Calculated properties

cubic As3BiGa4 [P-43m, No. 215] / SG4 / formation energy: -0.13 eV per atom
tetragonal Cu5LaY4 [P4/mmm, No. 123], Lu_Y center (site 2 of 2), substitution level 1/16 / r²SCAN / density of states within about 0.4 eV of the Fermi level: 0.688 states/eV per atom